Ti2PtNiCu2Al2 (P-4m2, no. 115), Mn replacing Ti (MnTi), 1 of 8 replaced / r²SCAN / substitution energy E_sub: 0.92 eV
Mg3Cd3Zn2Se8 (P-4, no. 81), In replacing Cd (InCd) (site 2 of 2), 1 of 6 replaced / MS1 (remark: doubtful: it includes the strain energy of another functional's geometry) / substitution energy E_sub: 1.08 eV
rhombohedral perovskite lanthanum aluminate, Zn replacing Al (ZnAl), 1 of 14 replaced / HSE06 (remark: doubtful: it includes the strain energy of another functional's geometry) / substitution energy E_sub: 7.38 eV
ScIn2Al3N6 (Cm), Ge substituting for Al (site 2 of 3), 1 in 9 / PET-OMat-S (machine-learned potential) / substitution energy E_sub: 2.53 eV
SnSSe (F-43m, no. 216), Cl replacing S (ClS), 1 of 16 replaced / PBEsol (remark: doubtful) / substitution energy E_sub: -0.95 eV
MnCoGa2 (I4/mmm), Sn substituting for Ga, 1 in 16 / PET-OMat-S (machine-learned potential) / substitution energy E_sub: 1.15 eV
Ir2Si (Pnma), Fe substituting for Si, 1 in 8 / r²SCAN+rVV10 (remark: doubtful: it includes the strain energy of another functional's geometry) / substitution energy E_sub: 1.49 eV
Rh4InSe8 (I-4m2, no. 119), Te replacing Se (TeSe) (4-fold site), 1 of 16 replaced / BEEF-vdW (remark: doubtful: it includes the strain energy of another functional's geometry) / substitution energy E_sub: 0.27 eV
SrAg2Al5 (Immm, no. 71), Cd replacing Ag (CdAg), 1 of 8 replaced / HSE06 / substitution energy E_sub: 0.62 eV
Sc2AuAl3 (R-3m, no. 166), Ag replacing Au (AgAu), 1 of 8 replaced / r²SCAN+SOC / substitution energy E_sub: 1.18 eV
SrWGaO5 (C2/c, no. 15), Ta replacing W (TaW), 1 of 4 replaced / HSE06 (remark: doubtful: it includes the strain energy of another functional's geometry) / substitution energy E_sub: -3.88 eV
CuRh2O4 (I41/amd, no. 141), Cl replacing O (ClO), 1 of 16 replaced / PBEsol (remark: doubtful) / substitution energy E_sub: 1.32 eV
Zn3Ga2Ge3N8 (Cmm2), Cd substituting for Ga (site 1 of 2), 1 in 4 / r²SCAN+SOC (remark: doubtful: it includes the strain energy of another functional's geometry) / substitution energy E_sub: 3.01 eV
BaNb7O9 (P4/mmm), Zn substituting for Nb (site 3 of 3), 1 in 14 / r²SCAN / substitution energy E_sub: 2.62 eV
Heusler TiCu2Al, Fe replacing Ti (FeTi), 1 of 8 replaced / PBEsol / substitution energy E_sub: 1.53 eV
AlSb (aluminum antimonide) (F-43m, no. 216), Fe replacing Al (FeAl), 1 of 27 replaced / r²SCAN (remark: doubtful) / substitution energy E_sub: 1.85 eV